Computed values

With r2SCAN, corrected for spin-orbit coupling, we obtain for chalcopyrite copper indium telluride a heat of formation of -0.36 eV per atom. As measured, CuInTe2 (I-42d) has a formation enthalpy of -107.1 kJ/mol, or -0.2775 eV/atom.